DFT (PBEsol) gives randomly placed Ru atoms on Cu sites in CuAl2 [I4/mcm] (2.9 per 100 lattice sites, or 9% of the Cu sites) a shortest distance from Ru to the nearest Ru of 2.62 Å, a shortest distance from Ru to the nearest Cu of 2.46 Å, a shortest distance from Ru to the nearest Al of 2.50 Å, a shortest distance from Cu to the nearest Cu of 2.31 Å, a shortest distance from Cu to the nearest Al of 2.51 Å and a shortest distance from Al to the nearest Al of 2.69 Å.